First-principles data

Task: estimate the ωB97X-D3(BJ) result for gaseous CuHF (name: fluorohydridocopper).
Answer: harmonic wavenumber (mode 1 of 4 in ascending order) 474 cm-1, harmonic wavenumber (mode 2 of 4 in ascending order) 478 cm-1, harmonic wavenumber (mode 3 of 4 in ascending order) 634 cm-1 and harmonic wavenumber (mode 4 of 4 in ascending order) 2012 cm-1

Q: What does GGA-PBEsol give for Sc-doped wurtzite GaN with Sc on 29.2% of cation sites (0 GPa, Ga₃₄Sc₁₄N₄₈ quasirandom supercell, single configuration, one polar domain) (remark: the same calculation in r2SCAN+rVV10 missed its lab check)?
A: The piezoelectric constant d33 is 10.4 pm/V, the piezoelectric constant d31 is -4.2 pm/V, the piezoelectric constant d15 is -3.6 pm/V and the piezoelectric constant d33,f of a clamped film (along c) is 6.31 pm/V.

Q: What does r2SCAN meta-GGA give for an O atom (bonded to 1 In and 2 Ga; to 1 In and 3 Ga without the defect; 1.81 Å from the defect) at interstitial H (charge -1; as a hydroxyl; nearest metals In at 2.4 Å, Ga at 2.5 Å, In at 2.5 Å, In at 2.7 Å and Ga at 3.0 Å) in amorphous oxide of In and Ga in the atomic ratio 1:1 (remark: not checked against measurements; a learned potential made the glass; metals trap two of the electrons, and in HSE06 such forms are almost never as stable as charge +1; includes a lasting rearrangement of the glass; without the cell's charged background, about 0.2 eV higher per unit of positive charge; with the core hole its sign may differ)?
A: The initial-state O 1s binding-energy shift (relative to its element's mean in the defect-free film) is -0.42 eV and the initial-state O 1s binding-energy shift (relative to the same atom without the defect) is -0.37 eV.

Task: estimate the r2SCAN ΔSCF result for the mean line of the regular Ti atoms inside the electrode in a stack of amorphous HfO₂ sandwiched between TiN(111) electrodes with 5.2 additional O atoms/nm² (remark: one small model of the interface; the stack has a lower, rebuilt form).
Answer: core-level Ti 2p3/2 binding energy (from the Fermi level, calibrated to one measured line) 455.21 eV

Q: What does r2SCAN+rVV10 give for polar orthorhombic (Pca21) Hf0.5Zr0.5O2 with Mg on 3.12% of the cation sites and compensating vacancies on 1.56% of the O sites (stress-free, one quasi-random Zr16Hf15MgO63 cell, uniform polarization reversal with the polar and spacer layers swapping roles) (remark: not checked against measurements)?
A: The energy of the reversed state relative to the start, with the dopants left in place is 17.7 meV per formula unit and the spontaneous polarization (half the charge switched along c) is 50.6 μC/cm².

Task: estimate the PBEsol ΔSCF on r2SCAN+rVV10 geometries result for a C atom (bonded to H and 2 C, and to In of the surface) of intact adsorbed MgCp2 on amorphous InGaZnO₄ with 6.9 OH groups/nm² (surface coverage 0.86 nm⁻²) (remark: not checked against measurements; one small patch, and a learned potential made the glass; the surface is metastable, as it has a lower form; partly dissociated, with a bond stretched by over 18%; a bond of the surface opens).
Answer: core-level C 1s binding-energy shift (relative to C bonded to H, 2 C and Mg in gaseous MgCp2) -0.99 eV

Task: estimate the HSE06-D3(BJ)//r2SCAN+rVV10 result for tetrakis(dimethylamido)zirconium adsorbed on amorphous Si₃N₄ with surface densities of 4.3 NH₂ and 4.3 NH per nm² (1.16 nm² periodic slab model) (remark: not checked against measurements; one patch of a glass that a learned potential made; the slab has a lower form).
Answer: molecular adsorption energy (negative if bound) -1.31 eV

Q: What does r2SCAN+rVV10 give for initially bare Ru(0001), after adsorbing 1.3 Cl per nm² (0.76 nm² cell) (remark: from a provisional projection)?
A: The mean Cl-Ru ICOHP (added Cl bonded to 3 Ru, in an fcc hollow) is -1.84 eV and the mean Cl-Ru bond order ICOBI (added Cl bonded to 3 Ru, in an fcc hollow) is 0.27.

Q: What does r2SCAN on HSE06 geometries give for the vacancy-F pair (VSi–FC) in 4H-silicon carbide (4H polytype, charge 0, spin 1/2, on the hexagonal site of C and the quasi-cubic site of Si, about C1 symmetry, nucleus: C with 4 Si at 1.87 to 1.90 Å, 2.93 Å from the atom with the most spin) (remark: in a test radical the isotropic part was over 25% off the all-electron value)?
A: The isotropic ¹³C hyperfine coupling a is 16.4 MHz and the axial ¹³C hyperfine coupling b (A∥ = a + 2b) is 3.19 MHz.

Q: What does ωB97M-V/SMD//B3LYP-D4 give for aqueous Si–Si hydrolysis of the silicon model cluster Si(SiH₃)₂(OH)–SiH₃ (model with 4 extra explicit waters, reacting associatively in pure water) (remark: this method missed its lab check)?
A: The electronic energy of the reactant complex relative to the separated reactants is -39.7 kJ/mol, the electronic energy of the first transition state relative to the separated reactants (Si-O forms and 2 H transfers) is 39.1 kJ/mol, the electronic energy of the first intermediate relative to the separated reactants (adduct) is 29.1 kJ/mol, the electronic energy of the second transition state relative to the separated reactants (H transfer) is 42.2 kJ/mol, the electronic energy of the second intermediate relative to the separated reactants (adduct) is 35.9 kJ/mol and the electronic energy of the third transition state relative to the separated reactants (Si-Si breaks and H transfer) is 51.9 kJ/mol.

Q: What does RPBE give for aluminum (space group Fm3̄m) ([111] tensile test at a constant confining pressure of 4 GPa, other stresses relaxed, stress and strain measured from the hydrostatically compressed state) (remark: past the first instability in r2SCAN)?
A: The true tensile stress (at 32.5% tensile strain) is 14.1 GPa, the true tensile stress (at 35% tensile strain) is 14.1 GPa, the true tensile stress (at 37.5% tensile strain) is 14.0 GPa, the true tensile stress (at 40% tensile strain) is 13.9 GPa and the true tensile stress (at 42.5% tensile strain) is 13.7 GPa.

Task: estimate the ωB97M-V//ωB97X-D3(BJ) result for the gas-phase dissociative electron attachment e⁻ + Nb(NtBu)H3 → Nb(NtBu)H2 + H⁻ (remark: not checked against measurements).
Answer: thermochemical threshold energy at 0 K 2.26 eV

Task: estimate the RPBE on rescaled r2SCAN geometries result for a C interstitial (Cᵢ) in dititanium nitride (space group P4₂/mnm) (most stable site, C taken from diamond) (remark: not checked against measurements; the lowest interstitial has a host atom off its site, which may take a high barrier to reach; in the undisturbed crystal it would dissolve less, bind to vacancies much more strongly and perhaps move faster).
Answer: solution energy (without zero-point energy) -0.41 eV

Task: estimate the PBE0-D3(BJ) result for the gas-phase reaction SnHEt3 → SnHEt2 + Et.
Answer: Sn-C distance to the leaving ligand in the reactant 2.159 Å, total Wiberg-Mayer bond order to the leaving ligand 0.87, relaxed force constant of the bond that breaks 203 N/m, Bader charge on the leaving ligand in the reactant -0.38 e and electronic dissociation energy to unrelaxed fragments 308 kJ/mol

Q: What does r2SCAN meta-GGA give for Gd incorporated on the Si sublattice (GdSi) in silicon carbodiimide nitride (space group Aea2) (remark: this charge state isn't settled)?
A: The Bader charge of the Gd atom (defect charge +3) is 2.13 e and the Bader charge of the Gd atom (defect charge -1) is 2.10 e.

Q: What does ωB97M-V//ωB97X-D3(BJ) give for removal of one neutral oxygen atom from gaseous ClOF⁻ to leave ClF⁻ (remark: not checked against measurements)?
A: The dissociation energy at 0 K is 2.30 eV.

Q: What does PBE0-D3(BJ) on r2SCAN+rVV10 geometries give for the reaction Al-O + H2O → Al-OH + H-O of one molecule with one Al-O bond in amorphous phase of Al₂O₃ (one representative bond, d(Al–O) = 1.79 Å, forming ∠Al–O–Al = 125° and 134°, attacked Al bound to 4 O, leaving O to 3 Al) (remark: barely checked against measurements; a learned potential made the glass; other bonds change too; probably about 0.2 eV too low, to judge by coupled cluster on molecules; the search is unsure in glasses with a metal; the attacked bond doesn't fully break)?
A: The transition-state energy (relative to the free gas and the empty glass) is 2.11 eV.

Q: What does transition-state theory on r2SCAN+rVV10 (no better than guessing on published processes) give for the initial uptake of bis(ethylcyclopentadienyl)ruthenium after the inhibitor bis(dimethylamino)dimethylsilane (100 Pa; a layer with a one-molecule gap in each cell wherever it stays, which leaves SiOCH with none) on pristine W(110) against a methylated amorphous SiO₂ model of SiOCH bearing 2.8 Si-CH₃ and 1.4 OH groups per nm² (precursor partial pressure 10 Pa) (remark: this method missed its lab check on sticking probabilities; first steps on ideal surfaces, not a film's selectivity; one patch of a glass that a learned potential made; the slab may have a lower form; this approach missed its lab check on selectivity; uptake on SiOCH may be too high; uptake on W(110) may be too high)?
A: The log10 of the uptake rate on W(110) over that on SiOCH (250 °C) is 18.6 and the log10 of the uptake rate on W(110) over that on SiOCH (350 °C) is 15.6.

Q: What does binary-encounter-Bethe (BEB) theory on Hartree-Fock orbitals with an ωB97M-V threshold give for gaseous CaBr2 (name: calcium dibromide) (remark: not checked against measurements)?
A: The peak total electron-impact ionization cross section is 12.2 Å² and the electron energy at the peak of the ionization cross section is 54 eV.

Task: estimate the RPBE result for a 4-atom Au cluster on bare TaC(100) (unreacted with the surface) (remark: the same calculation in r2SCAN+rVV10 missed its lab check; a larger cell may hold a lower, longer shape).
Answer: energy of the heaped or upright form less the flat-lying form 0.68 eV

Q: What does scalar-relativistic r2SCAN give for a free pair of neutral lithium and zirconium atoms (lowest state found, referenced to the free atoms) (remark: not checked against measurements; r2SCAN's free Zr atom has a configuration that isn't the lowest in CCSD(T))?
A: The interaction energy (0.6 Å apart) is 175.5 eV, the interaction energy (0.7 Å apart) is 109.3 eV, the interaction energy (0.8 Å apart) is 70.75 eV, the interaction energy (0.9 Å apart) is 46.47 eV, the interaction energy (1 Å apart) is 30.56 eV and the interaction energy (1.1 Å apart) is 20.08 eV.

Q: What does LAK on r2SCAN geometries give for an O atom (neighbours Ga at 1.81 Å (which has 4 O), Ga at 1.82 Å (3 O), Zn at 1.99 Å (5 O); 2.82 Å from the defect) at an O vacancy (charge +1; the missing O was bonded to 2 Ga and 1 Zn; nearest metals Ga at 1.8 Å, Ga at 1.9 Å, Zn at 2.7 Å, Ga at 3.5 Å and Zn at 3.6 Å) in In-Ga-Zn oxide (amorphous, 1:3:2 metal atomic ratio) (remark: not checked against measurements; a learned potential made the glass; this form is never the stable one in HSE06)?
A: The isotropic ¹⁷O hyperfine coupling is -34.0 MHz, the principal ¹⁷O hyperfine value (smallest in size) is -21.2 MHz, the principal ¹⁷O hyperfine value (middle in size) is -21.4 MHz and the principal ¹⁷O hyperfine value (largest in size) is -59.5 MHz.

Q: What does B2GP-PLYP-D3(BJ)//ωB97X-D3(BJ) give for the gas-phase dissociative ionization e⁻ + AsHEt → AsEt⁺ + H + 2 e⁻ (remark: not checked against measurements)?
A: The thermochemical threshold energy at 0 K is 11.24 eV.

Task: estimate the r2SCAN+rVV10 result for one He atom in amorphous phase of Al₂SiO₅ (static, min.-energy site, 1 cell, d(center–nearest atom) = 2.63 Å in pristine glass, min. contact d(He···O) = 2.65 Å) (remark: a learned potential made the glass).
Answer: Bader charge of He -0.02 e, largest displacement of an atom of the glass 0.02 Å and strain energy of the glass 0.00 eV

Q: What does binary-encounter-Bethe (BEB) theory on Hartree-Fock orbitals with an ωB97M-V threshold give for gaseous AlEtCl2 (name: dichloro(ethyl)aluminium) (remark: not checked against measurements)?
A: The total electron-impact ionization cross section at 12 eV is 0.186 Å², the total electron-impact ionization cross section at 15 eV is 1.50 Å², the total electron-impact ionization cross section at 20 eV is 5.01 Å², the total electron-impact ionization cross section at 30 eV is 9.73 Å², the total electron-impact ionization cross section at 50 eV is 13.5 Å² and the total electron-impact ionization cross section at 70 eV is 14.1 Å².

Task: estimate the transition-state theory with Eckart tunneling on ωB97M-V//ωB97X-D3(BJ) result for the gas-phase ligand-exchange reaction SiHCl₃ + SiH₂I₂ → SiCl₃I + SiH₃I (remark: not checked against measurements).
Answer: log10 of the reaction probability per collision (100 °C, high-pressure limit) -33.5, log10 of the reaction probability per collision (200 °C, high-pressure limit) -27.6, log10 of the reaction probability per collision (300 °C, high-pressure limit) -23.7 and log10 of the reaction probability per collision (400 °C, high-pressure limit) -20.9

Task: estimate the LAK on r2SCAN geometries result for an H atom (neighbours Zn at 1.70 Å (which has 4 O), Zn at 1.70 Å (4 O); nearest O at 2.38 and 2.62 Å) at interstitial H (charge 0; as H on metal; nearest metals Zn at 1.7 Å, Zn at 1.7 Å, Zn at 2.6 Å, Zn at 3.3 Å and Ga at 3.4 Å) in In-Ga-Zn oxide (amorphous, 1:3:6 metal atomic ratio) (remark: a learned potential made the glass; the structure isn't a minimum in HSE06; this form is never the stable one in HSE06).
Answer: net s spin on the atom (in its PAW sphere) 0.076 electrons

Task: estimate the PBE0-D3(BJ)/SMD//B3LYP-D4 result for aqueous-phase Si–N bond cleavage by H2O in the silicon nitride model cluster Si(NHSiH₃)₂F-NHSiH₃ (model with 3 extra explicit waters, reacting associatively in pure water) (remark: this method missed its lab check; ωB97M-V's Si-N barriers are far below those from measured etch rates).
Answer: Gibbs energy barrier at 25 °C (largest rise from the reactants or any minimum reached first) 64.3 kJ/mol and log10 of the Eyring rate per bond in s⁻¹ (25 °C, in pure water) 1.5

Q: What does HSE06 on r2SCAN geometries give for a Ga atom (bonded to 4 O; 3.74 Å from the defect) at interstitial H (charge +1; as a hydroxyl; nearest metals In at 2.5 Å, In at 2.7 Å, In at 2.7 Å, In at 2.9 Å and In at 3.2 Å) in amorphous oxide of In and Ga in the atomic ratio 3:1 (remark: such values missed their lab check; a learned potential made the glass)?
A: The quadrupole coupling C_Q of ⁷¹Ga is 17.1 MHz.

Task: estimate the PBE0-D3(BJ)/SMD//B3LYP-D4 with 12 explicit outer waters result for the ligand exchange reaction [TiF₂(H₂O)₄]⁺ + F⁻ → [TiF₃(H₂O)₃] + H₂O in water (remark: the same calculation in ωB97M-V/SMD missed its lab check; the method's mean absolute error on like measurements is 2.2 log units).
Answer: log10 of the binding constant at 25 °C 0.7

Task: estimate the ωB97M-V//ωB97X-D3(BJ) result for the post-reaction complex for the gas-phase ligand metathesis NbF₅ + AlH₃ → NbHF₄ + AlH₂F (S = 0) (remark: not checked against measurements).
Answer: enthalpy at 298 K relative to the separated reactants -146.3 kJ/mol

Task: estimate the ωB97M-V/SMD//B3LYP-D4 with 12 explicit outer waters result for the conversion of [MoO₂(OH)₂(H₂O)] to [MoO₂(C₆H₅O₃)(OH)(H₂O)] in water with uptake of C₆H₆O₃ and release of H₂O (ligand, in any protonation state: maltolate) (remark: not checked against measurements, and ωB97M-V/SMD's mean absolute error on binding constants is 1.8 log units).
Answer: log10 of the equilibrium constant at 25 °C 8.5 and standard Gibbs energy of reaction at 25 °C -48.3 kJ/mol